DFT results

- Ti2V3C4 [C2/m], (001) surface, 19.0 Å film: HISS work function 3.1 eV
- tetragonal Bi2Ni2HfMg [I-42d, #122], (1 1 0) slab, 6.5 Å film: DFT-PBEsol (remark: doubtful) work function 4.1 eV
- cubic PdBi2 [Fm-3m, #225], (1 1 0) slab, 11.9 Å film: DFT-PBEsol work function 4.2 eV
- monoclinic Cu3Pt2Co2 [C2/m, #12], (1 0 0) slab, 10.2 Å film: DFT-PBEsol work function 5.3 eV
- hexagonal CrMo2VN4 [P-6m2, #187], (11-20) slab, 6.9 Å film: DFT-HSE06 work function 4.2 eV
- In5Ag12Au2, (100) film, about 13 Å thick (on the ordered crystal's own axes), with Al for the outermost In: DFT-HSE06 work function 4.3 eV
- Nb2PdSi2 [P4/mbm], (101) surface, 12.7 Å film: DFT-r2SCAN work function 3.9 eV
- tetragonal GaMn2Ge [I4mm, #107], (1 1 0) slab, 3.8 Å film: DFT-HSE06 work function 4.6 eV
- MnSeTe [P3m1], sheet, 3 layers: DFT-HSE06 (remark: doubtful) work function 5.0 eV
- YCuPb [P63mc], (10-10) surface, 3.9 Å film: HSE03 work function 4.0 eV
- hexagonal Ga3PdPt2Mg3 [P-62m, #189], (10-10) slab, 18.1 Å film: DFT-HSE06 work function 3.9 eV
- tetragonal Th2Ge [I4/mcm, #140], (1 0 1) slab, 9.3 Å film: DFT-r2SCAN work function 3.0 eV
- tetragonal Al4Cu5 [I4/mmm, #139], (1 1 0) slab, 5.6 Å film: DFT-HSE06 (remark: doubtful: the k-mesh, or the interpolation on it, may be too coarse) work function 4.3 eV
- tetragonal Mo3Ta2 [P4/mmm, #123], (1 1 0) slab, 6.7 Å film: DFT-r2SCAN work function 4.7 eV
- HfPd3, (0001) film, about 12 Å thick, with Pt for the outermost Pd: DFT-r2SCAN work function 5.2 eV
- tetragonal CrSi (chromium monosilicide) [P4/nmm, #129], (1 0 1) slab, 10.3 Å film: HISS work function 5.0 eV; vs expt.: CrSi (P213): work function 3.47 eV (298 K)
- orthorhombic WVTaSi6 [Fmm2, #42], (0 1 0) slab, 4.0 Å film: DFT-HSE06 work function 4.4 eV
- Mo3V, (010) film, about 9 Å thick ({110} on the underlying cubic axes), with Ta for the outermost V: DFT-PBEsol work function 4.8 eV
- Au3Sb2 [R-3m], (11-20) surface, 5.9 Å film: DFT (LDA) work function 4.8 eV
- Sn4CuAuPd2, (10-10) film, about 11 Å thick, with Sb for the outermost Sn: DFT-PBEsol work function 4.7 eV
- Ni3Co2As2, (010) film, about 11 Å thick (on the ordered crystal's own axes), with Ru for the outermost Co: DFT-PBEsol work function 4.6 eV
- tetragonal Cu4Ni [I4/mmm, #139], (1 0 1) slab, 7.4 Å film: vdW-DF-cx work function 4.4 eV
- rhombohedral MoScO2 [R-3m, #166], (11-20) slab, 10.6 Å film: GAM work function 2.3 eV
- PtGaSi [P4/nmm], (101) surface, 10.1 Å film: DFT-HSE06 work function 4.8 eV
- tetragonal Co2PdGe2 [P4/mbm, #127], (1 0 0) slab, 10.2 Å film: DFT-r2SCAN (remark: doubtful) work function 4.8 eV
- tetragonal Al3AuRu2 [P4/mmm, #123], (1 1 0) slab, 10.9 Å film: DFT-HSE06 (remark: doubtful) work function 4.8 eV
- Nb2V2C3 [C2/m], (001) surface, 5.0 Å film: r2SCAN+SOC work function 4.0 eV
- tetragonal AuRh2Y2 [P4/mbm, #127], (1 0 1) slab, 10.1 Å film: DFT-r2SCAN work function 3.2 eV
- tetragonal AgMg2Ca3 [P4/mmm, #123], (1 1 0) slab, 5.2 Å film: DFT (LDA) (remark: doubtful) work function 2.1 eV
- MoTi2Ge2Si4, (001) film, about 13 Å thick (on the ordered crystal's own axes): DFT-HSE06 work function 3.7 eV
- Zr2Co2Al [P4/mbm], (100) surface, 3.4 Å film: DFT-HSE06 work function 3.2 eV
- rhombohedral TiZrC2 [R-3m, #166], (11-20) slab, 9.5 Å film: DFT-PBEsol work function 3.5 eV